First-principles data

Crystal, Symmetry, Case, Theory, Remark, Result
Cu3AsTe2Se2, C2, -, PBEsol, -, lowest zone-center optical phonon frequency (negative if imaginary) 56.60 cm⁻¹
Pt2YCa, #123, [001] axis strained uniaxially by +0.75%, PBEsol, -, atomic volume 20.6 Å^3/atom
Al2PSb, #160, under 3 GPa, r²SCAN, -, theoretical E_gap 0.51 eV
K3NaSe4O10, Pm, -, MACE-MPA-0+D3(BJ) (machine-learned potential), without LO-TO splitting, ω_max(Γ) 818 cm⁻¹